First-principles data

Calculations on tetragonal Sn3PtLa (space group No. 107) with r2SCAN meta-GGA yield a density of states N(E) averaged over approximately EF ± 0.2 eV of 0.272 states/eV per atom.